intermetallic Ag3Al (P-6m2, hexagonal), (11-20) face, 5.8 Å thick film | HISS (remark: doubtful) | N(E) within ~0.2 eV of E_F: 0.262 states/eV per atom
intermetallic Pd2AgCuIn (R3m, rhombohedral), (11-20) face, 7.2 Å thick film | GGA-PBEsol (remark: doubtful) | N(E) within ~0.2 eV of E_F: 0.510 states/eV per atom
intermetallic Fe4Co (Fmmm, orthorhombic), (010) face, 7.9 Å thick film | r²SCAN (remark: doubtful: two programs disagree under PBEsol) | N(E) within ~0.2 eV of E_F: 0.731 states/eV per atom | degree of spin polarisation around E_F: -61.88 %
intermetallic PtPdIn (C2/m, monoclinic) | MS0 | N(E) within ~0.2 eV of E_F: 0.339 states/eV per atom
HfAg (P4/nmm), (001) surface, 6.5 Å film | GGA-PBEsol | N(E) within ~0.2 eV of E_F: 1.966 states/eV per atom
Au (R-3m, rhombohedral), (0001) face, 14.3 Å thick film | rev-vdW-DF2 | N(E) within ~0.2 eV of E_F: 0.319 states/eV per atom
intermetallic MgTaPt2 (P4/mmm, tetragonal) | MS1 | N(E) within ~0.2 eV of E_F: 0.370 states/eV per atom | mean Fermi velocity ⟨v_F⟩: 6.415 10⁵ m/s
samarium platinum silicide (SmPtSi) (I41md, tetragonal) | HISS | N(E) within ~0.2 eV of E_F: 0.507 states/eV per atom | degree of spin polarisation around E_F: 12.08 % | largest local spin magnetic moment μ_spin: 5.111 μB
intermetallic Ta5W4Zn (P4/mmm, tetragonal), (101) face, 12.7 Å thick film | r²SCAN+SOC | N(E) within ~0.2 eV of E_F: 0.617 states/eV per atom
TiTa2Nb2 (C2/m), (110) surface, 8.7 Å film | r²SCAN | N(E) within ~0.2 eV of E_F: 1.355 states/eV per atom
TiVC2 (P63/mmc), (11-20) surface, 6.0 Å film | GGA-PBEsol | N(E) within ~0.2 eV of E_F: 0.679 states/eV per atom
titanium tantalum carbide (TiTaC2) (P-3m1, trigonal), (10-10) face, 8.9 Å thick film | r²SCAN | N(E) within ~0.2 eV of E_F: 0.269 states/eV per atom
intermetallic MnNi2Cu (I4/mmm, tetragonal) | HSE | N(E) within ~0.2 eV of E_F: 0.339 states/eV per atom | degree of spin polarisation around E_F: -34.52 % | largest local spin magnetic moment μ_spin: 3.954 μB
scandium copper selenide (Sc2CuSe) (Cmcm, orthorhombic), (110) face, 10.8 Å thick film | HISS | N(E) within ~0.2 eV of E_F: 0.442 states/eV per atom
intermetallic ZnInSn (F-43m, cubic), (110) face, 9.3 Å thick film | HISS (remark: doubtful) | N(E) within ~0.2 eV of E_F: 0.388 states/eV per atom
intermetallic FePd2Cu, thin film exposing the (100) face, thickness ≈ 8 Å, indexed as {110} in the underlying tetragonal cell, Ag substituted for the outermost Cu | HISS (remark: doubtful: the cells may be in different spin or electronic states, so their differences needn't come from the stated change) | N(E) within ~0.2 eV of E_F: 0.196 states/eV per atom | degree of spin polarisation around E_F: 2.27 % | largest local spin magnetic moment μ_spin: 3.670 μB
HfTi5In6 (Immm), (001) surface, 19.0 Å film | r²SCAN+SOC | N(E) within ~0.2 eV of E_F: 0.862 states/eV per atom
intermetallic Ir2CoPt (P4mm, tetragonal) | OFR2 | N(E) within ~0.2 eV of E_F: 1.089 states/eV per atom | mean Fermi velocity ⟨v_F⟩: 3.885 10⁵ m/s | degree of spin polarisation around E_F: -15.88 % | largest local spin magnetic moment μ_spin: 1.560 μB
TaWO4 (Cm) | HSE06+D3(BJ) | N(E) within ~0.2 eV of E_F: 0.138 states/eV per atom
intermetallic Y5PdCu4 (P4/mmm, tetragonal), (110) face, 7.3 Å thick film | GGA-PBEsol | N(E) within ~0.2 eV of E_F: 0.876 states/eV per atom
Y3PdZn3Si2 (P-62m) | r²SCAN | N(E) within ~0.2 eV of E_F: 0.381 states/eV per atom
YZr3 (P63/mmc), (0001) surface, 10.4 Å film | GGA-PBEsol | N(E) within ~0.2 eV of E_F: 1.244 states/eV per atom
intermetallic Ca2MgNi2 (Immm, orthorhombic), (100) face, 10.3 Å thick film | HSE (remark: doubtful) | N(E) within ~0.2 eV of E_F: 0.389 states/eV per atom
Cu2SiSe4 (I-42m), (101) surface, 4.7 Å film | GGA-PBEsol | N(E) within ~0.2 eV of E_F: 0.985 states/eV per atom